Simulation summary

[MACE-MPA-0+D3(BJ) (machine-learned potential)] monoclinic Bi3 In1 Te6 [Cm], Sb dopant on a Bi site (site 3 of 3), 1 in 9 (remark: doubtful): substitution energy E_sub = 0.27 eV
[MACE-MPA-0 (machine-learned potential)] orthorhombic Ca1 Sb2 [Fddd], As dopant on a Sb site (next to 4 Ca and 8 Sb), 1 in 16: substitution energy E_sub = -0.06 eV
[r2SCAN+D3(BJ)] triclinic ordered In0.75Ga0.25Se [P-1], Cd dopant on an In site (site 3 of 3), 1 in 12 (remark: doubtful: it includes the strain energy of another functional's geometry): substitution energy E_sub = 0.87 eV
[DFT-PBEsol] Ti2W4CN5 [P3m1], Cl substituting for C, 1 in 4: substitution energy E_sub = 1.73 eV
[DFT-r2SCAN] chalcopyrite CuAlSe2, In dopant on an Al site, 1 in 8: substitution energy E_sub = 0.90 eV
[DFT-HSE06] rhombohedral Mg1 S7 Zn6 [R3m], N dopant on a S site (site 7 of 7), 1 in 21 (remark: doubtful: it includes the strain energy of another functional's geometry): substitution energy E_sub = 3.86 eV
[SCAN+rVV10] tetragonal N3 Sc2 Ti1 [I4/mmm], P dopant on a N site (next to 5 Sc and 1 Ti), 1 in 15: substitution energy E_sub = 4.22 eV
[r2SCAN-L] tetragonal Mg2 P2 Pd5 [P4/mmm], Ag dopant on a Pd site (14-fold site), 1 in 20 (remark: doubtful: it includes the strain energy of another functional's geometry): substitution energy E_sub = 0.65 eV